Computed values

PBEsol+DMFT gives orthorhombic Sc3Mn2PdGe3 (space group Amm2) (remark: not the ground state) a largest lasting moment of a d shell in the paramagnet of 2.564 μB and a largest instantaneous moment of a d shell of 3.008 μB.